{"formula": "thermal ALD of Ru on Ru(101̄1) using Ru(DMPD)(EtCp) followed by NH₃", "case": "doses: 10 Pa for 2 s then 100 Pa for 10 s, with 5 s purges, dmpd: 2,4-dimethylpentadienyl", "xc": "a mean-field microkinetic model on optB88-vdW//rev-vdW-DF2 (worse than guessing on published processes)", "remark": "this model missed its lab check; the model has no sink for the precursor's carbon, so any that stays limits growth; no growth of Ru; that may be false, as this functional puts deposition too far uphill", "net GPC (Ru, 400 °C) [atoms/nm²]": 0.071}